{"formula": "hexagonal WSi2", "case": "(0001) surface, 4.4 Å thin film", "xc": "rev-vdW-DF2", "remark": "doubtful: it includes the strain energy of another functional's geometry", "γ_surf [J/m^2]": 2.34}